Calculated properties

DFT-PBE gives a (001) slab of face-centered cubic Tc (film thickness 15.5 Å) a surface formation energy of 3.0 J m-2.
DFT-PBE predicts that a (110) slab of CrSi₂ (I4/mmm) (film thickness 4.3 Å) (remark: doubtful: it includes the strain energy of another functional's geometry) has a surface formation energy of 1.9 J m-2.